| crystal | system | theory | remark | shortest bond length O-Hf [Å] | longest bond length O-Hf [Å] | bond length O-Ta (to the adsorbate) [Å] |
|---|---|---|---|---|---|---|
| hydroxylated monoclinic HfO2(001), with 7.6 bridging OH per nm² | surface O atom (bonded to 2 Hf, and to Ta of the adsorbate; 0.1 Å above the adsorbate-free surface's top heavy atom; one of 2 alike) beside the adsorbed product of the step O-H* + TaCl5 → O-TaCl4* + HCl, coverage 0.95 per nm² | r²SCAN+rVV10 | the product may have lower forms | 2.24 | 2.25 | 1.90 |